DFT results

crystal	symmetry	case	method	result
TiBiAl₂O₆ (titanium bismuth aluminum oxide)	R3, rhombohedral	lattice parameters set to TiBiFe₂O₆ values	WC	density of states N(E) averaged over approximately E<sub>F</sub> ± 0.2 eV 0.541 states/eV per atom; spin polarization near the Fermi level 99.93 %; largest on-site spin moment 0.652 μB
WMo3Se8	P-6m2	-	rev-vdW-DF2	atomic volume 20.5 Å^3/atom